First-principles data

transition-state theory on rev-vdW-DF2//r2SCAN+rVV10 gives the reaction O-H* + Hf(MeCp)2Me2 → O-Hf(MeCp)Me2* + MeCpH (Hf(MeCp)2Me2 = dimethylbis(methylcyclopentadienyl)hafnium) at a full inhibitor layer of acetylacetone (enol) (bound by Hacac + OH* → C5H7O2* + H2O; 3.3 per nm²), less one molecule per cell, on amorphous HfO2 film surface with an areal OH density of 6.7/nm² (surface cell area 1.19 nm², p = 10 Pa) (remark: not checked against measurements; from a constrained structure, not a true saddle; one patch of a glass that a learned potential made; with estimated vibrations) a log10 of the first-order rate constant for reaction of the adsorbed species, in s⁻¹, at 250 °C of -27.1.